PBE gives MoWN₂ (P3m1, No. 156) a cell length a of 2.859 Å and a c of 11.52 Å.